Li5NiN2 (P2/m) was studied in r2SCAN meta-GGA, where its net magnetic moment equals 0.0 μB per atom.
Within HSE06 hybrid DFT, ZrIBr (P21/m) is found to have a calculated least direct gap of 0.71 eV.
Ba2CoTeO6 (Fm-3m) was studied in r2SCAN+U, where its net magnetic moment equals 0.0 μB per atom.
Within r2SCAN+rVV10, rhombohedral La₂Ge₂Se (R3̄m, #166) is found to have a volume of 26 Å³ per atom.
Within r2SCAN+D4, rhombohedral Lu₂CBr₂ (R3̄m, #166) is found to have a formation energy of -1.5 eV per atom.
orthorhombic PdAgCs₂I₅ (Amm2, #38) was studied in r2SCAN+rVV10, where its formation energy equals -0.9 eV per atom.
tetragonal NiPt₂Ge (I4/mcm, #140) was studied in r2SCAN meta-GGA, where its calculated band gap equals 0.0 eV.
1T-PdSe₂ was studied in DFT-LDA, where its density equals 7.83 g/cm³ and its states at Fermi level equals 0.42 per eV per atom. Experiment gives PdSe2 (distorted pyrite-type orthorhombic, Pbca) a density of 6.77 g/cm³.
delafossite AlCuO₂ (R3̄m, #166) was studied in r2SCAN with independent particles and HSE06's gap, at long wavelengths, where its long-wave birefringence by independent particles equals 0.281 and its long-wave refractive index by independent particles equals 2.14.
rhombohedral YKRb₂F₆ (R3̄, #148) was studied in TASK, where its calculated band gap equals 10.4 eV.
Within r2SCAN meta-GGA, BiGeAsO6 (P312) is found to have an electronic permittivity by r2SCAN of 4.64.
Within r2SCAN's bands with HSE06's correction to the gap (with spin-orbit coupling), BaAl2Te4 (I422) (temperature: 300, carriers: electrons, doping: 19) is found to have a calculated band gap with spin-orbit coupling of 2.02 eV.
Within DFT (PBEsol), CaMg3In4 (P4/mmm) (wavelength: 633, thickness: 10) is found to have a least plasma energy over polarisations of 6.33 eV, a reflectance at 633 nm of 78 %, a plasmonic quality −ε1/ε2 at 633 nm of 1.30, a lightness L* of 90, a redness a* of 0.00 and a yellowness b* of 1.
Within r2SCAN+rVV10, cubic Sn₆SiO₈ (F4̄3m, #216) is found to have a density of 5.30 g/cm³, an energy above competing phases of 68 meV/atom and a cohesive energy of 4.94 eV/atom.
hexagonal Al₂La₂I (P6₃/mmc, #194) was studied in DFT (PBEsol), where its rise of pressure for each kelvin at fixed volume and 300 K by PBEsol equals 2.05 MPa/K and its adiabatic warming under pressure at 300 K by PBEsol equals 8.3 K/GPa.
Within HSE06 hybrid DFT, AlPSe4 (I222) is found to have a calculated least direct gap of 2.40 eV.